Simulation summary

DFT-PBEsol gives Pt7Co (Fm-3m, #225) an incompressibility of 277 GPa.
DFT-HSE06 gives Sr3Ga2As4 (C2/c, #15) ((100) in-plane biaxial strain of +1.6%, no out-of-plane cell relaxation) a computed min. direct gap of 1.394 eV, a strain energy E_s of 4.268 meV per atom and a half-trace of the in-plane stress tensor (compression negative) of 1.696 GPa.